## BiSbSi$_{2}$O$_{7}$ in C2, monoclinic
DFT-PBEsol results
remark: doubtful: the cell and its end members may not have kept one structure
formation energy referenced to the C2/m phases of Bi$_{2}$Si$_{2}$O$_{7}$ and Sb$_{2}$Si$_{2}$O$_{7}$: -4.294 meV per atom